Simulation summary

the aqueous cleavage of the Si-O bond of Si(NH2)(OH)2-OSiH3 (a cluster model of silicon oxynitride) by H3PO4, 3 further explicit waters, etchant at 1 mol/L, an alternative to the lowest path found, associative path | PBE0-D3(BJ)/SMD//B3LYP-D4 (remark: this method missed its lab check; rough, as a constrained structure stands in for a saddle) | Gibbs free energy of activation ΔG‡ at 25 °C for the greatest climb from the reactants or any previously reached minimum: 64.5 kJ mol⁻¹
ordered Hf0.5Zr0.5O2 (space group Pc), La dopant on a Hf site paired with a F dopant on an O site, polar orthorhombic phase, Hf and Zr in alternate (001) planes, charge -2, on the O site with 2 Zr at 2.04 to 2.16 Å and 1 Hf at 2.13 Å, atom: Zr with 6 O at 2.10 to 2.54 Å and 1 F at 2.17 Å, 2.2 Å from the defect | HSE06 ΔSCF on r2SCAN geometries (remark: such values missed their lab check, which had only other elements) | Zr 3d core-level shift (CLS) referenced to the ideal bulk crystal: -2.30 eV
rutile germanium dioxide (space group P42/mnm), Cd dopant on a Ge site, charge 0, spin 1, about D2h symmetry, nucleus: O with 2 Ge at 1.84 to 1.87 Å and 1 Cd at 2.06 Å, 2.06 Å from the atom with the most spin, mean of 4 alike | PBEsol on HSE06 geometries (remark: not a gapped ground state in this method) | ¹⁷O A_iso: -15.1 MHz | ¹⁷O dipolar hyperfine coupling T (A∥ = a_iso + 2T): -16.4 MHz | electric quadrupole interaction constant eQV_zz/h of O-17: 8.41 MHz | Voronoi spin population of the atom: 0.207 electrons
3R-molybdenum disulfide, Sr dopant on a Mo site, with the pure elements as reservoirs | HSE06 hybrid DFT (remark: a hybrid suits this metal reservoir poorly; not checked against measurements) | defect formation enthalpy with the Fermi energy at midgap: 4.27 eV | most stable charge state with the Fermi level at midgap: -2 e | formation energy at the VBM for charge state 0: 4.87 eV | formation energy at the VBM for charge state -1: 4.93 eV | formation energy at the VBM for charge state -2: 5.57 eV
H at the Σ11 (332)[1-10] symmetric tilt grain boundary in fcc Cu, one solute atom per 1.20 nm² | GGA-PBEsol (remark: only its sign in r2SCAN was checked against measurements) | solute-induced change in the work of separation per solute atom in the Rice-Wang model, solute staying where cleavage leaves it (negative = embrittling): -0.54 eV
monoclinic hafnium oxide, F at an interstitial site paired with a Nb dopant on a Hf site, charge -2, spin 1, about C1 symmetry, nucleus: Hf with 7 O at 2.01 to 2.27 Å, 3.37 Å from the atom with the most spin | HSE06 hybrid DFT (remark: hardly checked against measurements for such a metal; the isotropic part lacks core polarization) | A_iso(¹⁷⁷Hf): 6.78 MHz | dipolar ¹⁷⁷Hf hyperfine coupling constant T (A∥ = a_iso + 2T): -0.16 MHz
amorphous In-Zn-O with In:Zn = 2:1, O atom (bonded to 1 In and 3 Zn; 2.84 Å from the defect) at interstitial H (charge -1; as a hydroxyl; nearest metals In at 2.4 Å, In at 2.7 Å, In at 2.7 Å, In at 2.8 Å and Zn at 2.8 Å) | r2SCAN meta-GGA (remark: such values missed their lab check; a learned potential made the glass; the structure isn't a minimum in HSE06; it may ionize in a larger cell; metals trap two of the electrons, and in HSE06 such forms are almost never as stable as charge +1) | ¹⁷O QCC (C_Q): -1.88 MHz | quadrupolar asymmetry: 0.63
N on O's site with added F near the interface of amorphous SiO2 on amorphous InGaZnO4 (model 2), 3.5 Å into the amorphous InGaZnO4 from interface 1 | HSE06 hybrid DFT (remark: one site in one model) | total spin moment in charge state +5: 1 μB | peak single-atom spin from Hirshfeld population analysis, on N, in the +5 charge state: 0.42 μB
N-decorated O vacancy near the Al2O3 interface on the Ga-terminated GaAs(001) surface, 0.1 Å into the amorphous Al2O3 from interface 1, the upper cation-terminated (001) face of GaAs against Al2O3 | HSE06 hybrid DFT (remark: one site in one model; this method missed its lab check) | Fermi level position above the GaAs VBM where the stable charge state changes between 0 and -1: 0.03 eV
bixbyite indium oxide (space group Ia-3), O interstitial paired with H at an interstitial site, net spin 0 μB at charge +1 and 1 μB at charge 0, in a metastable form at charge +1 | HSE06 hybrid DFT (remark: a lower electronic state was found; one charge is never the lowest (negative U); one vibration describes it poorly; the host also self-traps holes; such barriers missed their lab check, and real ones can be far lower) | classical h⁺ capture barrier (CCD curve crossing, q_initial = 0): 0.30 eV
zirconium silicate (space group I41/amd), F dopant on an O site, charge 0, spin 1/2, about Cs symmetry, nucleus: Zr with 7 O at 2.12 to 2.34 Å, with the most spin | PBEsol on HSE06 geometries (remark: hardly checked against measurements for such a metal; this charge is never the stable one; much of the isotropic part may be the PAW potential's error; the isotropic part is numerically unsure by about 3 MHz; the orbital term is left out, and may be large; the isotropic part lacks core polarization) | isotropic ⁹¹Zr HFCC: 69.5 MHz
a-In–Ga–Zn–O with cation ratio In:Ga:Zn = 3:1:1, In atom (bonded to 5 O at 2.04 to 2.24 Å), defect-free, quenched sample 5 | LAK on r2SCAN geometries (remark: such values missed their lab check, which had only other elements; a learned potential made the glass) | ¹¹⁵In quadrupolar coupling constant C_Q: 166 MHz
alpha-cristobalite SiO2 (101) surface carrying 4.9 × 10¹⁴ single silanols/cm², loss peak (mostly the Si-O stretch of O bonded to Hf and Si) in the infrared difference spectrum (after less before, reacting groups only, field normal to the surface, 20 cm-1 line width) of the step O-HfCl3* + H2 → O-HfHCl2* + HCl (earlier: HfCl4 binds at O-H and loses Cl as HCl), 1.6 nm² cell | r2SCAN+rVV10 (remark: not checked against measurements; the product may have lower forms) | magnitude of the negative IR difference peak per cell, as the intensity of one line of equal height: 44 km/mol
Al(N(CH3)2)2Cl adsorbed on Al-terminated D0₂₃-ZrAl3(110) | optB88-vdW//rev-vdW-DF2 (remark: the same calculation in rev-vdW-DF2 missed its lab check) | adsorption energy, with more negative values meaning stronger binding: -3.02 eV | ΔE_f (vs. Al(s), CH4(g), NH3(g), HCl(g), H2(g)): -1.16 eV
Ga dangling bond back-bonded to three N atoms near the HfO2/GaN(0001) interface, 0.7 Å into the GaN from interface 1, the Ga face, (0001), of GaN against HfO2, total charge 0, reaction: Ga-H → bare Ga + H on a nearby anion | RPBE (remark: one path at one site in one model; the products have a lower arrangement; not checked against measurements) | activation energy for the reverse reaction, E_a,r: 0.02 eV | energy of reaction (final minus initial state): 1.71 eV
amorphous Ga2O3, O atom (bonded to 3 Ga; 2.75 Å from the defect) at an O vacancy holding two H (charge +2; as one H on metal and a hydroxyl; the missing O was bonded to 3 Ga; nearest metals Ga at 1.7 Å, Ga at 2.1 Å, Ga at 2.9 Å, Ga at 3.3 Å and Ga at 3.4 Å) | r2SCAN meta-GGA (remark: not checked against measurements; a learned potential made the glass; without the cell's charged background, about 0.2 eV higher per unit of positive charge; with the core hole its sign may differ) | O 1s binding energy shift in the initial-state approximation, relative to the O mean in the pristine film: 0.35 eV | O 1s binding energy shift in the initial-state approximation, relative to the same atom without the defect: 0.20 eV
otherwise H-covered Si(001)-2×1, band of the Ge-Si stretch of SiH3 bonded to Ge (mixed with the motion of the slab's own bonds; one mode per cell) at the reacting site after the step SiH3CH3(g) → SiH3* + CH3* (at the two atoms of one dimer (bare Si and bare Ge)), 2.4 nm² cell | GGA-PBEsol (remark: the product may have lower forms) | bond length averaged over the stretching bonds: 2.375 angstrom
β-Si3N4(0001) carrying 6.0 F nm⁻² and 6.0 NH nm⁻², Hf atom (bonded to 4 Br, and to F of the surface) of intact adsorbed HfBr4, coverage 0.67 per nm² | HSE06 ΔSCF on r2SCAN+rVV10 geometries (remark: its lab check passed, but had no case like this; its calibration, in a metal, may not carry over; less sure for a transition metal in a compound) | Hf 4f7/2 core-level binding energy (CLBE, from the surface's pre-adsorption vacuum level, aligned to one measured peak): 22.88 eV
SiCH3 adspecies on the Si termination of Mo5Si3(110) | RPBE//rev-vdW-DF2 (remark: the same calculation in rev-vdW-DF2 missed its lab check) | E_form (ref. CH4(g), SiH4(g), H2(g)): 0.07 eV
the aqueous cleavage of the In-P bond of In(OH)2(H2O)-PH2 (a cluster model of InP) by HF, 6 further explicit waters, etchant at 1 mol/L, a path on which the metal first binds the new group | r2SCAN-D4/SMD//B3LYP-D4 (remark: this method missed its lab check; the metal has fewer neighbors than in many solids, so may react far more easily than its film; the metal may hold too few waters; ωB97M-V's barriers on metals are below measured ones) | ΔG‡ at 25 °C (maximum rise in G from the reactants or any prior on- or off-path minimum): 77.3 kJ mol⁻¹ | log10 of the Eyring rate constant per bond (s⁻¹) at 25 °C and 1 M etchant: -0.8
zincblende aluminum phosphide, Mn at an interstitial site | HSE06 hybrid DFT (remark: a lower state may be missing; this method missed its lab check on levels) | zero-phonon line for hole capture in charge state +1: 1.51 eV | Franck–Condon shift for hole capture at charge +1: 0.23 eV | ⟨ħω⟩ (h⁺ capture, initial q = +1): 45 meV | Huang–Rhys factor S (lower bound, hole capture, q = +1): 5.1 | classical activation barrier to radiationless hole capture at a centre of charge +1: 1.77 eV | free-to-bound emission peak (radiative hole capture, initial q = +1): 1.28 eV
N2H4* → NH2NH* + H* on Mo(321) precovered with 6.3 I/nm², 1.11 nm² cell | harmonic transition-state theory on r2SCAN+rVV10//rev-vdW-DF2 (remark: the same calculation in rev-vdW-DF2 missed its lab check on clean surfaces' barriers; the barrier may be too high, as the path starts above the reactants' lowest state; any barrier to entering the layer is left out) | log10(reaction probability per collision from the gas) at 300 °C, site blocking by the layer ignored: 0.0
hydroxylated anatase TiO2(001), with 4.7 terminal OH per nm², surface Ti atom (bonded to 5 O, and to O of the adsorbate; 1.5 Å below the adsorbate-free surface's top heavy atom) beside adsorbed atomic O, coverage 0.78 per nm² | HSE06 ΔSCF on r2SCAN+rVV10 geometries (remark: the real surface's full reconstruction is left out; a bond of the surface opens; less sure for a transition metal in a compound) | XPS chemical shift of Ti 2p3/2 from the substrate component: -0.47 eV
wurtzite AlN (space group P63mc), Hf on Al's site next to Hf on Al's site, charge 0, spin 1, about Cs symmetry, nucleus: N with 3 Al at 1.84 to 1.88 Å and 1 Hf at 2.05 Å, 2.05 Å from the atom with the most spin, mean of 2 alike | r2SCAN on HSE06 geometries (remark: the ground state is unsure; in a test radical the isotropic part was over 25% off the all-electron value) | isotropic part of the nitrogen-14 hyperfine tensor: 6.02 MHz | ¹⁴N dipolar HFCC A_dip (A∥ = A_iso + 2A_dip): 1.07 MHz
gaseous Ga(allyl)Me2, name: (allyl)dimethylgallium | binary-encounter-Bethe (BEB) theory on G0W0 levels//ωB97X-D3(BJ) (remark: not checked against measurements) | electron-impact total ionization cross section (TICS) at 10 eV: 0.282 Å² | electron-impact total ionization cross section (TICS) at 12 eV: 1.03 Å² | electron-impact total ionization cross section (TICS) at 15 eV: 2.88 Å² | electron-impact total ionization cross section (TICS) at 20 eV: 7.01 Å² | electron-impact total ionization cross section (TICS) at 30 eV: 12.7 Å² | electron-impact total ionization cross section (TICS) at 50 eV: 17.2 Å²
amorphous In-Ga-O with In:Ga = 1:5, O atom (bonded to 2 Ga; 2.90 Å from the defect) at an O vacancy holding one H (charge -1; as H on metal; the missing O was bonded to 1 In and 2 Ga; nearest metals Ga at 1.4 Å, Ga at 1.6 Å, In at 2.4 Å, Ga at 2.9 Å and Ga at 3.4 Å) | LAK on r2SCAN geometries (remark: such values missed their lab check; a learned potential made the glass; metals trap two of the electrons, and in HSE06 such forms are almost never as stable as charge +1) | ¹⁷O QCC (C_Q): 3.88 MHz
amorphous In-Ga-Zn oxide (In:Ga:Zn = 1:3:6), 84 O atoms, defect-free, quenched sample 5 | r2SCAN with semicore states (remark: such values missed their lab check; a learned potential made the glass) | mean absolute ¹⁷O quadrupolar coupling constant C_Q over all sites: 3.36 MHz | ¹⁷O QCC C_Q (mean magnitude over the 32 oxygen atoms coordinated to 3 metal centers): 4.60 MHz | ¹⁷O QCC C_Q (mean magnitude over the 51 oxygen atoms coordinated to 4 metal centers): 2.63 MHz
amorphous In-Ga-O with In:Ga = 1:2, defect-free, quenched sample 5 | r2SCAN ΔSCF (remark: such values missed their lab check; a learned potential made the glass) | change in mean BE(O 1s) − mean BE(In 3d) vs. crystalline In2O3: 0.08 eV | change in the mean core-level separation E_b(O 1s) − E_b(Ga 2p) compared with the β-Ga2O3 crystal: -0.30 eV
a Si dangling bond (backed by two Si and one Ge) near the interface of HfO2/SiO2 on Si0.5Ge0.5(001) strained to Si, 0.6 Å into the Si0.5Ge0.5 from interface 4, the lower (001) face of Si0.5Ge0.5 against SiO2, total charge +1, reaction: Si-H + H on an anion → bare Si + H2 | HISS + transition-state theory with a kT/h prefactor (remark: one path at one site in one model; the reactants have a lower arrangement; the same calculation in HSE06 missed its lab check) | base-10 logarithm of the zero-point-corrected forward rate in s⁻¹ at 125 °C: -2.5 | base-10 logarithm of the zero-point-corrected forward rate in s⁻¹ at 400 °C: 4.0
free-standing fluorite-type CeO2 (Fm-3m) nanosheet with (100) faces and 6 cation layers, with 1 × (3 O replaced by 2 N) on each face per 29 Å² cell | one-shot HSE06 on r2SCAN+rVV10 orbitals and geometries (remark: not checked against measurements; the k-mesh can miss a band edge) | mean ionization potential (IP) of the top and bottom surfaces: 5.05 eV
antipolar Pbca-Hf0.5Zr0.5O2 with 12.5% of the host cations replaced by cerium, clamped to the polar phase's (111) plane at -2% biaxial strain, in its own lowest orientation, one quasi-random Hf14Zr14Ce4O64 cell | GGA-PBEsol (remark: not checked against measurements) | energy above the polar Pca2_1 film: -8.3 meV per formula unit
EtSH adsorbed on bare zinc-blende ZnS(110), coverage 0.82 per nm², intact | r2SCAN+rVV10 | deformation energy of the surface: 0.25 eV | adsorbate strain energy (distortion/interaction analysis): 0.01 eV | E_int between the deformed adsorbate and surface: -1.31 eV | dispersion component of the adsorption energy from the nonlocal correlation functional: -0.26 eV